OH⁻ + Al(OH)$_{2}$ fragmentation channel in DEA to gaseous Al(OH)$_{3}$; ωB97M-V//ωB97X-D3(BJ) (remark: not checked against measurements); minimum energy thermochemically required for the reaction at 0 K: 3.86 eV
N2O adsorbed on amorphous InGaZnO4 with 6.9 OH per nm², coverage 0.86 per nm², intact; ωB97M-V//r²SCAN+rVV10 (remark: not checked against measurements; one small patch, and a learned potential made the glass; the surface is metastable, as it has a lower form); adsorbate binding energy E$_{b}$ (more negative = stronger binding): -0.45 eV
Pca2₁ ZrO$_{2}$ with 6.25% Ca on cation sites, compensated by vacancies on 3.12% of O sites, zero stress, single Zr$_{30}$Ca$_{2}$O$_{62}$ SQS, homogeneous polarization switching via the tetragonal phase; r²SCAN+rVV10 (remark: not checked against measurements; the polar phase is strongly distorted; the tetragonal structure is distorted; the reversed state isn't stable); kinetic barrier to reach the tetragonal polymorph: 4.5 meV per formula unit
Ni$_{2}$Al$_{3}$ (space group P$\bar{3}$m1), off-center substitutional N at the Al site, Wyckoff position 1a of Al; LAK + defect scattering theory (remark: not checked against measurements); Δρ$_{0}$,avg/c in the dilute limit: 41.7 μΩ cm per at.%
otherwise H-covered Si(110), band of the Si-H stretch of SiH bonded to three Si (2 modes per cell) at the reacting site after the step Cl* + H* → HCl(g) (at two bonded surface atoms (Si-Cl and Si-H)), 1.3 nm² cell; rev-vdW-DF2 (remark: the product may have lower forms); intensity-weighted average harmonic wavenumber: 2066 1/cm
gas-phase reaction Ta(iPr)Cl4 → TaHCl4 + propene; ωB97M-V//PBE0-D3(BJ) (remark: not checked against measurements; the saddle lies below the separated products); H$_{TS}$ − H$_{reactants}$ at 298 K, single step: 96.3 kJ mol⁻¹; Δ‡G (one step, 298 K, 1 bar): 101 kJ mol⁻¹; Δ‡G (one step, 500 K, 1 bar): 103 kJ mol⁻¹; Δ‡G (one step, 700 K, 1 bar): 105 kJ mol⁻¹
zinc blende GaN with Mg on 4.17% of the cation sites and Nb on 2.08% of the cation sites, stress-free, one quasi-random Ga45Mg2NbN48 cell; HSE06 on r²SCAN+rVV10 geometries (remark: not checked against measurements); energy relative to the wurtzite-type (B4) structure: 31.0 meV per formula unit
gaseous Nb(OEt)3, name: triethoxoniobium; ωB97M-V without VV10//ωB97X-D3(BJ); permanent dipole moment: 0.60 D
Sr$_{2}$Bi$_{3}$ (space group Pnna), crystal structure from r²SCAN, lattice constants ordered c < b < a; r²SCAN + spin-orbit coupling + Boltzmann transport with a constant relaxation time (remark: the same calculation in r2SCAN missed its lab check on Hall coefficients for a constant mean free path; without dispersion, so weakly bound layers or chains may lie too far apart; so anisotropic that a polycrystal's value can lie far from the mean); 295 K ordinary Hall coeff. (low field, B along a, − for electrons, + for holes): 5.92 ×10⁻¹⁰ m³/C; ordinary Hall coefficient R$_{0}$ at 295 K in a weak field parallel to b (negative for electron-like carriers): -21.8 ×10⁻¹⁰ m³/C; low-field ordinary Hall coefficient R$_{H}$ at 295 K for B ∥ c: -19.9 ×10⁻¹⁰ m³/C; low-field ordinary Hall constant at 295 K, averaged over field directions (positive if hole-like): -11.9 ×10⁻¹⁰ m³/C
LiRhIn$_{2}$ (space group Fm$\bar{3}$m); RPBE (remark: not checked against measurements); ρλ at constant λ: 9.78 ×10⁻¹⁶ Ω m²
the reaction BBB* → B2* + B* on Al-terminated Al3Ti(110); optB88-vdW//rev-vdW-DF2 (remark: the same calculation in rev-vdW-DF2 missed its lab check; the surface itself rearranges; the saddle has no imaginary mode on a rigid slab); E$_{TS}$ − E$_{IS}$, with the adsorbed reactant as initial state: 1.27 eV
tetragonal (P42/nmc) HfO2 with Al on 6.25% of the cation sites and V on 6.25% of the cation sites, stress-free, one quasi-random Hf28Al2V2O64 cell; r2SCAN (remark: not checked against measurements; the tetragonal cell is distorted, and is tetragonal only on average); calculated E$_{gap}$ (counting any defect levels): 2.76 eV
gaseous Cu(NMe2)2, name: bis(dimethylamido)copper; ωB97M-V//ωB97X-D3(BJ) (remark: not checked against measurements; the double hybrid and the other functionals disagree; spin-contaminated); vertical IP: 6.53 eV
reaction AlH(N(CH3)3)* → AlH* + N(CH3)3* on Al-terminated γ-TiAl(110); rev-vdW-DF2 (remark: this method puts whole depositions too far uphill); ΔE$_{rxn}$ (species adsorbed separately): -0.25 eV
a-InGaZnO (In:Ga:Zn = 1:1:4), O atom (neighbours Ga at 1.90 Å (which has 4 O), Zn at 1.94 Å (4 O), Zn at 1.98 Å (3 O), Zn at 2.05 Å (3 O); 3.17 Å from the defect) at an O vacancy (charge 0; the missing O was bonded to 4 Zn; nearest metals Zn at 1.5 Å, Zn at 1.8 Å, Zn at 1.9 Å, Zn at 3.2 Å and Zn at 3.3 Å), broadened by 1 eV, energy scale aligned to the experimental peak of ZnO; LAK with a full core hole on r²SCAN geometries (remark: such values missed their lab check; a learned potential made the glass); leading-edge position of the O K-edge XAS at σ$_{abs}$ = 0.25 Mb: 532.48 eV; O K-edge XAS centroid (528–548 eV): 538.71 eV; O K-edge XAS peak position (1st of 4 peaks): 534.1 eV; O K-edge absorption peak energy (2nd of 4 peaks): 536.7 eV; energy of the 3rd of 4 peaks in the O K-edge XAS spectrum: 538.6 eV; O K-edge NEXAFS peak position (4th of 4): 545.0 eV
a-InGaZnO (In:Ga:Zn = 2:2:1), In atom (bonded to 6 O; 3.67 Å from the defect) at interstitial H (charge -1; as a hydroxyl; nearest metals Zn at 2.5 Å, In at 2.7 Å, In at 2.8 Å, Ga at 2.9 Å and Zn at 2.9 Å); HSE06 on r²SCAN geometries (remark: such values missed their lab check, which had only other elements; a learned potential made the glass; it may ionize in a larger cell; metals trap two of the electrons, and in HSE06 such forms are almost never as stable as charge +1; includes a lasting rearrangement of the glass); ¹¹⁵In C_Q: -93 MHz